First-principles data

ZrTaTi2 (Fm-3m, #225) was studied in optB88-vdW, where its formation energy equals 0.1 eV/atom. Within r²SCAN, K2PbSnBi2 (P3m1) is found to have a formation energy of -0.4 eV/atom. Within LDA, BaAu (P63/mmc) is found to have a formation energy of -0.6 eV/atom. ZrNi2Ag3 (P6/mmm, #191) was studied in r²SCAN, where its formation energy equals 0.2 eV/atom. V5Al (Cmmm, #65) was studied in MS-B86bl, where its formation energy equals -0.1 eV/atom. Within PET-OMat-S (machine-learned potential), AgCuHgSiTe4 (I-4, #82) is found to have a formation energy of -0.1 eV/atom. Within PET-MAD-S 1.6 (machine-learned potential), CsKGe2F6 (Pm) is found to have a formation energy of -2.6 eV/atom. Ga2Al2P3Sb (Cmm2) was studied in PET-OMAD-S (machine-learned potential), where its formation energy equals -0.3 eV/atom. Within vdW-DF2, HfVSnS6 (R3, #146) is found to have a formation energy of -1.1 eV/atom. Ti5Mo (P-3m1, #164) was studied in r²SCAN, where its formation energy equals 0.0 eV/atom. Within GGA-PBEsol, Sc4As3Se (Cmmm, #65) is found to have a formation energy of -1.5 eV/atom. Within LDA, HfSnPt2Se8 (P2/m, #10) is found to have a formation energy of -0.6 eV/atom.